Computed values

r²SCAN gives Ca2Ag5Zn2 (P4/mmm) a width of the hyperbolic region of 0.00 eV and a mean imaginary part of the interband dielectric function from 800 to 2500 nm of 40.